We ran r2SCAN meta-GGA on Au5Sn (space group P-1) and found that its avg. Im ε_inter for λ from 800 to 2500 nm is 43.

When AgF3 (space group Im-3) is calculated with r2SCAN meta-GGA, the B/G is 1.26, the longitudinal sound velocity is 2.98 km/s, the shear-wave speed cs is 1.85 km/s, the mean sound velocity vm is 2.04 km/s, the TD is 242 K and the glass limit of κ_lat is 0.59 W/(m K).

We ran r2SCAN meta-GGA on YMnPd6 (space group P4/mmm) and found that its ΔEf is -0.60 eV per atom.

We ran r2SCAN meta-GGA on Sc2Cr4Ge5 (space group Ibam) and found that its ΔEf is -0.36 eV per atom.